Simulation summary

tetragonal Fe<sub>3</sub>CoAl<sub>4</sub> (P4/mmm, No. 123), (1 0 0) slab / r²SCAN / γ<sub>surf</sub> 2.2 J/m²